| Compound | Case | Functional | Remark | Result |
|---|---|---|---|---|
| the aqueous oxidation of the Si-Ge bond of SiH3-GeH3 (a cluster model of SiGe) by HO2⁻ | 3 further explicit waters, etchant at 1 mol/L, multistep oxidation | PBE0-D3(BJ)/SMD//B3LYP-D4 | this method missed its lab check; ωB97M-V's barriers for Ge and SiGe are far above those from measured etch rates | Gibbs energy barrier at 25 °C (largest rise from the reactants or any minimum reached first) 42.1 kJ/mol; log10 of the Eyring rate per bond in s⁻¹ (25 °C, 1 mol/L of etchant) 5.4 |
| hydrolytic Si–N scission mediated by aqueous NH3 in a Si(NH2)3-N(SiH3)2 cluster representing silicon nitride | associative attack at 1 molar etchant, with 3 more water molecules included explicitly | ωB97M-V/SMD//B3LYP-D4 | this method missed its lab check; ωB97M-V's Si-N barriers are far below those from measured etch rates | Gibbs energy barrier at 25 °C (largest rise from the reactants or any minimum reached first) 75.6 kJ/mol; log10 of the Eyring rate per bond in s⁻¹ (25 °C, 1 mol/L of etchant) -0.5; log10 of the second-order Eyring rate constant per bond in L mol⁻¹ s⁻¹ (25 °C, dilute limit) -0.5 |
| Si-O bond breaking by HF2⁻(aq) in SiO2 modeled as a Si(OH)F2-OSiH3 cluster | associative attack at 1 molar etchant, with 2 more water molecules included explicitly | ωB97M-V/C-PCM//B3LYP-D4 | this method missed its lab check | Gibbs energy barrier at 25 °C (largest rise from the reactants or any minimum reached first) 43.9 kJ/mol; log10 of the Eyring rate per bond in s⁻¹ (25 °C, 1 mol/L of etchant) 5.1 |
| HF2⁻-mediated Si–N bond breaking in the SiF3-N(SiH3)2 cluster model of silicon nitride in water | associative attack at 1 molar etchant, with 3 more water molecules included explicitly | DLPNO-CCSD(T)/CBS//B3LYP-D4 plus ωB97M-V/SMD solvation | this method missed its lab check; ωB97M-V's Si-N barriers are far below those from measured etch rates | Gibbs energy barrier at 25 °C (largest rise from the reactants or any minimum reached first) 32.6 kJ/mol; log10 of the Eyring rate per bond in s⁻¹ (25 °C, 1 mol/L of etchant) 7.1 |
| the aqueous cleavage of the Si-N bond of Si(NH2)2F-NHSiH3 (a cluster model of silicon nitride) by acid hydrolysis with H3O⁺ | no further explicit waters, etchant at 1 mol/L, an alternative to the lowest path found, associative path | ωB97M-V/C-PCM//B3LYP-D4 | this method missed its lab check; with so few waters the separated reactants lie too high, so the etchant seems too reactive; ωB97M-V's Si-N barriers are far below those from measured etch rates | Gibbs energy barrier at 25 °C (largest rise from the reactants or any minimum reached first) 138.0 kJ/mol |
| Si–N bond-breaking reaction between HF and Si(NH2)2F-NHSiH3 (silicon nitride in the cluster approximation) under aqueous conditions | 1 further explicit water, etchant at 1 mol/L, associative path | ωB97M-V/SMD//B3LYP-D4 | this method missed its lab check; probably overstates the barrier, as another protonated group would leave first; ωB97M-V's Si-N barriers are far below those from measured etch rates | Gibbs energy barrier at 25 °C (largest rise from the reactants or any minimum reached first) 84.6 kJ/mol; log10 of the Eyring rate per bond in s⁻¹ (25 °C, 1 mol/L of etchant) -2.0 |
| hydrolytic scission of the Si–N linkage of Si(OH)3-NHSiH3, a molecular model of silicon nitride, facilitated by F⁻ in aqueous medium | 3 additional explicit water molecules, 1 M etchant, direct pathway without adduct formation | PBE0-D3(BJ)/SMD//B3LYP-D4 | this method missed its lab check; ωB97M-V's Si-N barriers are far below those from measured etch rates | Gibbs energy barrier at 25 °C (largest rise from the reactants or any minimum reached first) 75.6 kJ/mol; log10 of the Eyring rate per bond in s⁻¹ (25 °C, 1 mol/L of etchant) -0.5 |
| Si-O bond breaking by HF2⁻(aq) in SiO2 modeled as a Si(OSiH3)2(OH)-OH cluster | associative attack at 1 molar etchant, with 3 more water molecules included explicitly | ωB97M-V/C-PCM//B3LYP-D4 | this method missed its lab check | Gibbs energy barrier at 25 °C (largest rise from the reactants or any minimum reached first) 52.9 kJ/mol; log10 of the Eyring rate per bond in s⁻¹ (25 °C, 1 mol/L of etchant) 3.5 |
| the aqueous cleavage of the Si-N bond of Si(NH2)F2-NH2 (a cluster model of silicon nitride) by F⁻ | 3 further explicit waters, etchant at 1 mol/L, associative path | LC-ωPBE-D3(BJ)/SMD//B3LYP-D4 | this method missed its lab check; ωB97M-V's Si-N barriers are far below those from measured etch rates | Gibbs energy barrier at 25 °C (largest rise from the reactants or any minimum reached first) 50.6 kJ/mol; log10 of the Eyring rate per bond in s⁻¹ (25 °C, 1 mol/L of etchant) 3.9 |
| Si-O bond breaking by OH⁻(aq) in a cluster model of hydrogen silsesquioxane (SiH(OSiH3)2-OSiH3) | associative attack at 1 molar etchant, with 3 more water molecules included explicitly | LC-ωPBE-D3(BJ)/SMD//B3LYP-D4 | this method missed its lab check | Gibbs energy barrier at 25 °C (largest rise from the reactants or any minimum reached first) 46.0 kJ/mol; log10 of the Eyring rate per bond in s⁻¹ (25 °C, 1 mol/L of etchant) 4.7 |
| Si–O bond cleavage in Si(OH)2F-OSi(OH)3 (a cluster model of SiO2) by aqueous F⁻ in the presence of NH4⁺ | 3 more waters included explicitly, 1 mol dm⁻³ etchant with its components already associated, proceeds associatively | PBE0-D3(BJ)/SMD//B3LYP-D4 | this method missed its lab check | Gibbs energy barrier at 25 °C (largest rise from the reactants or any minimum reached first) 60.3 kJ/mol; log10 of the Eyring rate per bond in s⁻¹ (25 °C, 1 mol/L of preassociated etchant) 2.2 |
| H3O⁺-promoted hydrolysis of the Si–N bond of the Si3N4 model cluster Si(NH2)3-NHSiH3 in water | +3 explicit H2O, 1 M etchant, associative route, 2nd alternative to the lowest route found | PBE0-D3(BJ)/SMD//B3LYP-D4 | this method missed its lab check; ωB97M-V's Si-N barriers are far below those from measured etch rates | Gibbs energy barrier at 25 °C (largest rise from the reactants or any minimum reached first) 65.7 kJ/mol |
| breaking of the Si–N bond by two molecules of aqueous HF in a Si(NHSiH3)2F-NHSiH3 cluster representing silicon nitride | 3 more waters included explicitly, 1 mol dm⁻³ etchant with its components already associated, proceeds associatively, not by the lowest path found | PBE0-D3(BJ)/SMD//B3LYP-D4 | this method missed its lab check; ωB97M-V's Si-N barriers are far below those from measured etch rates | Gibbs energy barrier at 25 °C (largest rise from the reactants or any minimum reached first) 50.3 kJ/mol |
| the aqueous oxidation of the Si-Si bond of Si(SiH3)2(OH)-SiH3 (a cluster model of silicon) by HO2⁻ | 3 further explicit waters, etchant at 1 mol/L, multistep oxidation | r2SCAN-D4/SMD//B3LYP-D4 | this method missed its lab check | Gibbs energy barrier at 25 °C (largest rise from the reactants or any minimum reached first) 37.4 kJ/mol; log10 of the Eyring rate per bond in s⁻¹ (25 °C, 1 mol/L of etchant) 6.2 |
| aqueous cleavage of the B-O bond of [B(OH)2F-OSiH3]⁻ (a cluster model of borosilicate glass) by water (helped by H3PO4) | reactants plus 3 explicit H2O, etchant conc. 1 M, dissociative mechanism | r2SCAN-D4/SMD//B3LYP-D4 | this method missed its lab check | Gibbs energy barrier at 25 °C (largest rise from the reactants or any minimum reached first) 26.7 kJ/mol; log10 of the Eyring rate per bond in s⁻¹ (25 °C, 1 mol/L of etchant) 8.1 |
| water-induced Si–O bond scission in aqueous Si(OH)3-OSiH3 (a molecular model of SiO2) | 1 further explicit water, in pure water, an alternative to the lowest path found, associative path | ωB97M-V/C-PCM//B3LYP-D4 | this method missed its lab check | Gibbs energy barrier at 25 °C (largest rise from the reactants or any minimum reached first) 117.3 kJ/mol |
| aqueous-phase reaction of HF, aided by H3O⁺, with the silicon nitride model compound Si(NHSiH3)2F-NHSiH3 to break the Si–N bond | 3 more waters included explicitly, 1 mol dm⁻³ etchant with its components already associated, proceeds associatively, not by the lowest path found | PBE0-D3(BJ)/SMD//B3LYP-D4 | this method missed its lab check; ωB97M-V's Si-N barriers are far below those from measured etch rates | Gibbs energy barrier at 25 °C (largest rise from the reactants or any minimum reached first) 43.1 kJ/mol |
| the aqueous cleavage of the Si-N bond of Si(OH)2-NH in the ring Si(OH)2NH(SiH2NH)3 (a cluster model of silicon nitride) by HF | 3 further explicit waters, etchant at 1 mol/L, an alternative to the lowest path found, associative path | PBE0-D3(BJ)/SMD//B3LYP-D4 | this method missed its lab check; ωB97M-V's Si-N barriers are far below those from measured etch rates | Gibbs energy barrier at 25 °C (largest rise from the reactants or any minimum reached first) 57.3 kJ/mol |
| H3PO4-mediated Si–N bond scission in aqueous solution at a SiH-NH vertex of the Si4(NH)6 cage (silicon nitride cluster model, H on the other vertices) | 3 additional explicit water molecules, 1 M etchant, direct pathway without adduct formation | ωB97M-V/C-PCM//B3LYP-D4 | this method missed its lab check; ωB97M-V's Si-N barriers are far below those from measured etch rates | Gibbs energy barrier at 25 °C (largest rise from the reactants or any minimum reached first) 20.6 kJ/mol; log10 of the Eyring rate per bond in s⁻¹ (25 °C, 1 mol/L of etchant) 9.2 |
| aqueous-phase Si–O bond scission via O-attack of NH2OH on the SiO2 model cluster Si(OSiH3)2(OH)-OSiH3 | associative attack at 1 molar etchant, with 3 more water molecules included explicitly | ωB97M-V/C-PCM//B3LYP-D4 | this method missed its lab check | Gibbs energy barrier at 25 °C (largest rise from the reactants or any minimum reached first) 93.7 kJ/mol; log10 of the Eyring rate per bond in s⁻¹ (25 °C, 1 mol/L of etchant) -3.6 |
| ethylenediamine-mediated aqueous-phase reaction of H2O with the silicon cluster model Si(OH)3-SiH3 that breaks the Si–Si bond | plus 3 explicit H2O, etchant conc. 1 M, proceeding associatively on a path other than the lowest found | PBE0-D3(BJ)/SMD//B3LYP-D4 | this method missed its lab check | Gibbs energy barrier at 25 °C (largest rise from the reactants or any minimum reached first) 57.6 kJ/mol |
| breaking of the Si-N bond by F⁻(aq) in silicon nitride modeled as the cluster Si(NH2)(OH)2-N(SiH3)2 | associative attack at 1 molar etchant, with 3 more water molecules included explicitly | LC-ωPBE-D3(BJ)/SMD//B3LYP-D4 | this method missed its lab check; ωB97M-V's Si-N barriers are far below those from measured etch rates | Gibbs energy barrier at 25 °C (largest rise from the reactants or any minimum reached first) 93.2 kJ/mol; log10 of the Eyring rate per bond in s⁻¹ (25 °C, 1 mol/L of etchant) -3.5 |
| Ge-Si bond breaking by HF2⁻(aq) in SiGe modeled as a Ge(SiH3)(OH)2-SiH3 cluster | associative attack at 1 molar etchant, with 3 more water molecules included explicitly | ωB97M-V/C-PCM//B3LYP-D4 | this method missed its lab check; ωB97M-V's barriers for Ge and SiGe are far above those from measured etch rates | Gibbs energy barrier at 25 °C (largest rise from the reactants or any minimum reached first) 127.5 kJ/mol; log10 of the Eyring rate per bond in s⁻¹ (25 °C, 1 mol/L of etchant) -9.5 |
| aqueous cleavage of the Si-Si bond of Si(BH3⁻)(SiH3)(OH)-SiH3 (a cluster model of silicon with boron) by water | alternative direct route with no adduct rather than the lowest route found, in neat water with 3 additional explicit waters | ωB97M-V/C-PCM//B3LYP-D4 | this method missed its lab check | Gibbs energy barrier at 25 °C (largest rise from the reactants or any minimum reached first) 122.4 kJ/mol |